Computed values

amorphous InGaZnO4 (cooled at 3 K/ps), Zn atom (bonded to 4 O; 3.60 Å from the defect) at interstitial H (charge -1; as a hydroxyl; nearest metals Ga at 2.4 Å, Zn at 2.5 Å, Ga at 2.5 Å, Zn at 2.7 Å and Zn at 2.8 Å) / HSE06 on r2SCAN geometries (remark: such values missed their lab check; a learned potential made the glass; it may ionize in a larger cell; metals trap two of the electrons, and in HSE06 such forms are almost never as stable as charge +1; includes a lasting rearrangement of the glass) / ⁶⁷Zn NQCC (C_Q): 12.2 MHz